| compound | symmetry | case | functional | remark | result |
|---|---|---|---|---|---|
| orthorhombic TiCs₄SiAs₄ | I222, orthorhombic | - | hybrid DFT (HSE06) | - | calculated direct gap Eg^dir 1.39 eV; calculated Eg^SOC 1.29 eV |
| K2PbHgS4 | I-42m | compare: mixture | RPBE | - | V0 (RPBE) 30.29 Å³ per atom; E_form (GGA-RPBE) -0.508 eV per atom |
| orthorhombic CaCs₂Cl₄ (101) surface | Pnma, orthorhombic | - | DFT (r2SCAN) | perhaps lowered by a distortion | surface energy γ 0.1 J m⁻² |
| orthorhombic Sr₃ONF (103) surface | Imm2, orthorhombic | - | DFT (r2SCAN) | - | surface energy γ 0.6 J m⁻² |
| orthorhombic FeLi₃N₂ | Ibam, orthorhombic | - | DFT (r2SCAN) | - | maximum local moment m_max 2.97 μ_B; magnetisation μ0M 0.00 T; energy advantage of parallel spin alignment over the best alternative arrangement -741 meV per magnetic atom |
| tetragonal AlCo₅Zr₂B₂ (201) surface | P4/mbm, tetragonal | - | DFT (r2SCAN) | - | electron work function 4.2 eV |
| 2H-SnS₂ (0001) surface | - | - | r2SCAN+rVV10 | - | surface energy γ 0.1 J m⁻² |
| orthorhombic Ag₅Os₉Hf₁₂ | Cmmm, orthorhombic | - | DFT (r2SCAN) | - | average volume per atom 18 Å³ per atom |
| rhombohedral YScB₂O₆ | R3̄, rhombohedral | - | DFT (r2SCAN) | - | magnetization M 0.0 μ_B/atom |
| orthorhombic GaCoSc₂ (001) surface | Amm2, orthorhombic | - | DFT (r2SCAN) | on the second side of (001), next to Co and Sc | energy of dissociatively adsorbed CH₄ with adjacent fragments, using the r²SCAN functional -1.26 eV |
| Ra2PO2N2H | P212121 | - | r2SCAN+D4 | - | E_f -1.8 eV per atom |
| tetragonal Al₂ZnSiP₄ | I4̄2m, tetragonal | - | DFT (r2SCAN) | - | E_f -0.6 eV per atom |
| triclinic Ta₂K₄Se₉ | P1, triclinic | - | DFT (r2SCAN) | - | rigidity modulus 6 GPa; Young's modulus (Y) 15 GPa |
| rhombohedral Zr₆In₂C₃S₆ (0001) surface | R3̄, rhombohedral | slab: large | RPBE | - | ΔE_H (RPBE) 0.91 eV |
| monoclinic Pd₇Se₂ | P2₁/c, monoclinic | - | hybrid DFT (HSE06) | - | calculated VBM–CBM gap 0.0 eV |
| rhombohedral Ta₁₃C₁₂Sb | R3̄m, rhombohedral | - | DFT (r2SCAN) | - | mean specific surface energy of the Wulff polyhedron 0.88 J m⁻²; area fraction of the dominant facet family in the Wulff shape 76 %; equilibrium morphology flatness 6.01; elongation of the equilibrium crystal shape 1; sphericity of the Wulff shape 0.55; formation energy of a 5 nm nanoparticle -0.495 eV per atom |